Simulation summary

Task: estimate the HSE06 on r²SCAN geometries result for an O atom (bonded to 2 In, 1 Ga and 1 Zn at 1.87 to 2.32 Å) in a-InGaZnO4 obtained at a quenching rate of 270 K ps⁻¹ (no defects, quench #2) (remark: such values missed their lab check; a learned potential made the glass).
Answer: ¹⁷O quadrupolar coupling constant C_Q 2.70 MHz